Simulation summary

We ran DFT (r2SCAN) on the (110) surface plane of monoclinic Zn$_{3}$Ga$_{2}$Sn$_{2}$SiN$_{8}$ in Pc, No. 7 (remark: may be polar) and found that its E$_{surf}$ is 1.60 J/m2.
We ran r2SCAN+rVV10 on rhombohedral MgIn$_{10}$Se$_{10}$S$_{6}$ in R3m, No. 160 and found that its shallow-donor binding energy in the hydrogenic effective-mass approximation is 7.2 meV, its orbit radius of a donor electron in the hydrogenic model is 72.1 angstrom and its static permittivity ε$_{s}$ in the screened Coulomb potential of a point charge is 13.9.